DFT results

| Formula | Symmetry | Case | Theory | Remark | Result |
|---|---|---|---|---|---|
| AuNa4IBrCl | P2/m | -1.6% strain applied along the [001] axis | PBE0 | - | computed electronic band gap 3.5 eV |
| RuMn4Ta | F-43m | - | BEEF-vdW | - | enthalpy of formation -0.1 eV/atom |
| Cu2Ni3Ba | P6/mmm | - | r2SCAN | - | enthalpy of formation 0.1 eV/atom |
| La2SeSO6Cl2 | Pm | - | r2SCAN+D3(BJ)-ATM | doubtful | harmonic average of the effective mass of holes over crystal directions 7.082 m_0 |